DFT results

We ran r2SCAN+rVV10 on tetrakis(dimethylamido)titanium adsorbed on OH-covered Cu2O(100) (5.6 bridging OH per nm²), a model for native Cu oxide (in-plane cell area 1.43 nm²) and found that its minimum interatomic distance between N of the adsorbed molecule and H of the substrate surface is 1.77 angstrom and its sum of the Bader net atomic charges over the adsorbed molecule is 0.02 e. We ran r2SCAN+rVV10 on (dimethylamino)trimethylsilane adsorbed on methylated a-SiO2 (SiOCH model) with 2.8 Si-CH3 and 1.4 OH per nm² (in-plane cell area 1.45 nm²) (remark: one patch of a glass that a learned potential made; the slab may have a lower form) and found that its minimum interatomic distance between N of the adsorbed molecule and H of the substrate surface is 1.68 angstrom and its sum of the Bader net atomic charges over the adsorbed molecule is 0.08 e. We ran r2SCAN+rVV10 on hexamethyldisilazane adsorbed on amorphous Si3N4 surface with 4.3 NH2 nm⁻² and 4.3 NH nm⁻² (in-plane cell area 1.16 nm²) (remark: one patch of a glass that a learned potential made; the slab has a lower form) and found that its minimum interatomic distance between N of the adsorbed molecule and H of the substrate surface is 2.26 angstrom, its minimum interatomic distance between H of the adsorbed molecule and N of the substrate surface is 2.38 angstrom and its sum of the Bader net atomic charges over the adsorbed molecule is -0.01 e. When hexamethyldisilazane adsorbed on amorphous HfO2 with 6.7 OH/nm² (in-plane cell area 1.19 nm²) is calculated with r2SCAN+rVV10 (remark: one patch of a glass that a learned potential made), the minimum interatomic distance between N of the adsorbed molecule and H of the substrate surface is 1.89 angstrom, the minimum interatomic distance between H of the adsorbed molecule and O of the substrate surface is 2.29 angstrom and the sum of the Bader net atomic charges over the adsorbed molecule is 0.04 e.